DFT (r2SCAN) predicts that MgZr3 (space group Pmmn) has a lattice constant a of 5.182 Å, a lattice constant b of 6.270 Å and a lattice constant c of 5.593 Å.

hybrid DFT (HSE06) predicts that a substitutional Se impurity at the Cl site (next to 2 Cd and 2 Sr) in SrPbCdO2Cl2 (space group Cm, no. 8) (sublattice concentration 1/8) has a lattice constant a of 12.24 Å, a lattice constant b of 3.935 Å, a lattice constant c of 7.477 Å, a mean distance from the doped site to its 4 nearest neighbours of 3.003 Å and a change in volume per atom of 0.663 %.